Calculated properties

KSbO2 in C2/c
functional: r²SCAN
heat of formation: -1.65 eV/atom